First-principles data

An O atom (of a hydroxyl; neighbours Zn at 2.04 Å (which has 4 O), In at 2.21 Å (6 O), In at 2.27 Å (5 O); H at 0.981 Å; 0.98 Å from the defect) at interstitial H (charge +1; as a hydroxyl; nearest metals Zn at 2.4 Å, Zn at 2.5 Å, In at 2.6 Å, In at 2.7 Å and In at 2.9 Å) in amorphous In-Zn oxide (In:Zn = 2:1) was studied in LAK with a full core hole on r2SCAN geometries (remark: such values missed their lab check; a learned potential made the glass), where its oxygen K-edge absorption threshold shift ΔE relative to the same atom in the absence of the defect equals 2.40 eV and its centre-of-gravity shift of the O K-edge absorption spectrum with respect to the same atom in the defect-free cell equals 0.99 eV. the fourth intermediate in the aqueous cleavage of the Si-N bond of Si(NH2)2(OH)-NH2 (a cluster model of silicon nitride) by H3PO4 with H3O⁺ (3 further explicit waters, etchant at 1 mol/L, its parts already together, associative path; at this point: adduct) was studied in B3LYP-D4/C-PCM, where its Si–N(leaving group) distance equals 1.952 angstrom. Within DFT (r2SCAN), W on Au's site at the coherent twin boundary on (111) in Au [Fm-3m] is found to have a magnetic moment of W at the site nearest the fault plane of 1.33 μ_B and a magnetic moment of W far from the fault of 1.22 μ_B. Within binary-encounter-Bethe (BEB) theory on G0W0 levels//ωB97X-D3(BJ), gaseous GeMe(NH2) (name: amido(methyl)germanium) (remark: not checked against measurements) is found to have an ionization rate constant K_iz for Maxwellian electrons at T_e = 2 eV of 5.2e-16 m³/s, an ionization rate constant K_iz for Maxwellian electrons at T_e = 3 eV of 3.4e-15 m³/s, an ionization rate constant K_iz for Maxwellian electrons at T_e = 5 eV of 1.8e-14 m³/s and an ionization rate constant K_iz for Maxwellian electrons at T_e = 10 eV of 8.2e-14 m³/s.